DFT results

[r²SCAN] Ca2Ru2BC [P4mm]: K0 = 33 GPa
[HSE] SrNi2Ge [R-3m], (11-20) surface, 8.2 Å film: workfunction = 3.33 eV
[LDA] (11-20)-oriented TiSiC2 surface [P3m1], t_film = 9.7 Å: ionisation energy = 4.50 eV
[HSE] Sc4In3AlN8 [Pm], neutral N_i, supercell size: 32 atoms: theoretical largest eigenvalue gap in the neighborhood of the Fermi level = 0.877 eV, theoretical gap between the highest occupied and lowest unoccupied levels = 0.000 eV
[HSE] Co3Si [P63/mmc], Li_Si, doped with 25% lithium (remark: doubtful: the cells may be in different spin or electronic states, so their differences needn't come from the stated change): density of states within about 0.4 eV of the Fermi energy = 0.260 states/eV per atom, total magnetization of the cell = 21.75 μB
[r²SCAN] Nb2MoSi2 [P4/mbm]: density of states within about 0.4 eV of the Fermi energy = 0.582 states/eV per atom
[r²SCAN] Ge4SeTe3 [Pm]: lattice parameter a = 4.378 Å, lattice parameter b = 8.235 Å, c lattice constant = 6.029 Å
[PET-OMat-S (machine-learned potential)] MgTiN2 [R-3m]: ΔHf = -1.38 eV/atom